Calculated properties

compound & symmetry & functional & result \\
\hline
W$_2$Rh$_9$Ga & No. 123 & r²SCAN & unscreened plasma energy of free electrons 4.59 eV; least unscreened plasma energy over polarisations 3.81 eV; sunlight absorbed by an opaque piece 33 %; daylight through a 10 nm film 7 %; width of hyperbolic range 0.00 eV; mean interband ε2 from 800 to 2500 nm 52 \\
YNi3Zn2 & Cmmm & r²SCAN & unscreened plasma energy of free electrons 4.45 eV; least unscreened plasma energy over polarisations 3.85 eV; lowest plasmon 13.33 eV; plasmonic quality −ε1/ε2 at 633 nm 0.37; sunlight absorbed by an opaque piece 35 %; daylight through a 10 nm film 27 % \\
Dy$_2$RuB$_6$ & No. 55 & r²SCAN & unscreened plasma energy of free electrons 1.69 eV; least unscreened plasma energy over polarisations 1.28 eV; lowest plasmon 19.83 eV; sunlight absorbed by an opaque piece 54 %; daylight through a 10 nm film 23 %; width of hyperbolic range 0.00 eV \\
FeCo$_5$ & No. 65 & r²SCAN & unscreened plasma energy of free electrons 7.69 eV; least unscreened plasma energy over polarisations 7.18 eV; lowest plasmon 6.69 eV; plasmonic quality −ε1/ε2 at 633 nm 0.05; sunlight absorbed by an opaque piece 31 %; daylight through a 10 nm film 27 % \\
La2Pd4Ge3P & P-4m2 & r²SCAN & unscreened plasma energy of free electrons 4.05 eV; least unscreened plasma energy over polarisations 2.60 eV; lowest plasmon 12.48 eV; sunlight absorbed by an opaque piece 43 %; daylight through a 10 nm film 33 %; width of hyperbolic range 0.00 eV \\
Ca$_2$MgNi$_4$P$_3$ & No. 115 & r²SCAN & unscreened plasma energy of free electrons 3.94 eV; lowest plasmon 16.72 eV; plasmonic quality −ε1/ε2 at 633 nm 0.18; sunlight absorbed by an opaque piece 45 %; daylight through a 10 nm film 40 %; width of hyperbolic range 0.00 eV \\
Au$_5$GaAl & No. 74 & r²SCAN & unscreened plasma energy of free electrons 5.91 eV; plasmonic quality −ε1/ε2 at 633 nm 1.6; sunlight absorbed by an opaque piece 20 %; daylight through a 10 nm film 29 %; width of hyperbolic range 0.00 eV; mean interband ε2 from 800 to 2500 nm 61 \\
Sr3Ge4Si2 & C2/m & r²SCAN & unscreened plasma energy of free electrons 3.86 eV; least unscreened plasma energy over polarisations 2.88 eV; lowest plasmon 13.29 eV; plasmonic quality −ε1/ε2 at 633 nm 0.12; sunlight absorbed by an opaque piece 48 %; daylight through a 10 nm film 41 % \\
NiIr4 & R-3m & r²SCAN & unscreened plasma energy of free electrons 8.25 eV; least unscreened plasma energy over polarisations 7.48 eV; plasmonic quality −ε1/ε2 at 633 nm 0.76; sunlight absorbed by an opaque piece 21 %; daylight through a 10 nm film 11 %; width of hyperbolic range 0.00 eV \\
NaCePdSe$_3$ & No. 11 & r2SCAN+rVV10 & unscreened plasma energy of free electrons 1.53 eV; least unscreened plasma energy over polarisations 0.37 eV; lowest plasmon 15.21 eV; sunlight absorbed by an opaque piece 70 %; daylight through a 10 nm film 54 %; width of hyperbolic range 0.12 eV \\
Y$_3$SbSe$_2$ & No. 164 & r2SCAN+rVV10 & unscreened plasma energy of free electrons 4.24 eV; least unscreened plasma energy over polarisations 3.73 eV; lowest plasmon 1.72 eV; width of clear window above plasmon 0.00 eV; sunlight absorbed by an opaque piece 51 %; daylight through a 10 nm film 59 % \\
Y6Ge2SbSe3 & C2/m & r2SCAN+rVV10 & unscreened plasma energy of free electrons 3.17 eV; least unscreened plasma energy over polarisations 3.00 eV; lowest plasmon 0.81 eV; width of clear window above plasmon 0.00 eV; sunlight absorbed by an opaque piece 63 %; daylight through a 10 nm film 43 % \\
SbTe$_5$ & No. 10 & r2SCAN+rVV10 & unscreened plasma energy of free electrons 5.94 eV; least unscreened plasma energy over polarisations 1.96 eV; lowest plasmon 5.70 eV; plasmonic quality −ε1/ε2 at 633 nm 1.2; sunlight absorbed by an opaque piece 20 %; daylight through a 10 nm film 16 % \\
Sr$_2$CuIn$_8$ & No. 123 & r²SCAN & unscreened plasma energy of free electrons 5.55 eV; least unscreened plasma energy over polarisations 4.53 eV; lowest plasmon 11.31 eV; plasmonic quality −ε1/ε2 at 633 nm 1.3; sunlight absorbed by an opaque piece 21 %; daylight through a 10 nm film 22 % \\
Y3Ir2In4 & P-6 & r²SCAN & unscreened plasma energy of free electrons 3.35 eV; least unscreened plasma energy over polarisations 2.46 eV; lowest plasmon 13.26 eV; sunlight absorbed by an opaque piece 47 %; daylight through a 10 nm film 22 %; width of hyperbolic range 0.00 eV \\
Y2Cu3Zn4 & Fmmm & r²SCAN & unscreened plasma energy of free electrons 4.27 eV; least unscreened plasma energy over polarisations 3.65 eV; lowest plasmon 12.56 eV; plasmonic quality −ε1/ε2 at 633 nm 0.59; sunlight absorbed by an opaque piece 31 %; daylight through a 10 nm film 20 % \\
HfPd$_2$Pt & No. 63 & r²SCAN & unscreened plasma energy of free electrons 3.34 eV; least unscreened plasma energy over polarisations 2.76 eV; lowest plasmon 23.55 eV; sunlight absorbed by an opaque piece 46 %; daylight through a 10 nm film 15 %; width of hyperbolic range 0.00 eV \\
Mg$_2$Ag$_3$Ga$_2$ & No. 12 & r²SCAN & unscreened plasma energy of free electrons 5.78 eV; least unscreened plasma energy over polarisations 4.17 eV; lowest plasmon 10.87 eV; plasmonic quality −ε1/ε2 at 633 nm 0.19; sunlight absorbed by an opaque piece 33 %; daylight through a 10 nm film 19 % \\
Cu$_5$GaGe & No. 63 & r²SCAN & unscreened plasma energy of free electrons 6.13 eV; least unscreened plasma energy over polarisations 5.49 eV; lowest plasmon 15.06 eV; plasmonic quality −ε1/ε2 at 633 nm 0.67; sunlight absorbed by an opaque piece 30 %; daylight through a 10 nm film 31 % \\
Mg4Pt2GaSi & P-6m2 & r²SCAN & unscreened plasma energy of free electrons 4.93 eV; least unscreened plasma energy over polarisations 1.14 eV; lowest plasmon 15.31 eV; sunlight absorbed by an opaque piece 46 %; daylight through a 10 nm film 30 %; width of hyperbolic range 0.33 eV \\
NbFe4Cu & F-43m & r²SCAN & unscreened plasma energy of free electrons 3.32 eV; lowest plasmon 11.29 eV; sunlight absorbed by an opaque piece 38 %; daylight through a 10 nm film 18 %; mean interband ε2 from 800 to 2500 nm 52 \\
BaSc$_2$Pt$_9$ & No. 166 & r²SCAN & unscreened plasma energy of free electrons 3.49 eV; least unscreened plasma energy over polarisations 2.54 eV; lowest plasmon 21.07 eV; plasmonic quality −ε1/ε2 at 633 nm 0.32; sunlight absorbed by an opaque piece 36 %; daylight through a 10 nm film 18 % \\
Y$_3$Mg$_3$CuGe$_2$ & No. 189 & r²SCAN & unscreened plasma energy of free electrons 1.51 eV; least unscreened plasma energy over polarisations 1.07 eV; lowest plasmon 14.18 eV; sunlight absorbed by an opaque piece 46 %; daylight through a 10 nm film 19 %; width of hyperbolic range 0.29 eV \\
Hf$_3$In$_5$ & No. 65 & r²SCAN & unscreened plasma energy of free electrons 4.23 eV; least unscreened plasma energy over polarisations 3.49 eV; lowest plasmon 13.28 eV; sunlight absorbed by an opaque piece 42 %; daylight through a 10 nm film 18 %; width of hyperbolic range 0.00 eV \\